With r2SCAN+rVV10, we obtain for the (001) surface plane of Ra2ZrO4 in I4/mmm (13.8 Å film) an ionization potential of 3.62 eV.